When a surface O atom (bonded to Si, and to Ga of the adsorbate; 1.3 Å below the adsorbate-free surface's top heavy atom) beside reacted GaMe3 (split into C2H6Ga (on O) and C2H6 (with CH3 from the slab, with no bond to the surface)) on low-cristobalite SiO2(101) covered with OCH3 at an areal density of 4.9 nm⁻² (coverage 0.61 per nm²) is calculated with HSE06 ΔSCF on r²SCAN+rVV10 geometries (remark: its lab check passed, but had no case like this; other products may be lower), the core-level O 1s binding energy (from the vacuum level of the adsorbate-free surface, calibrated to one measured line) is 535.19 eV and the core-level O 1s binding-energy shift (relative to the substrate's own line) is -1.61 eV.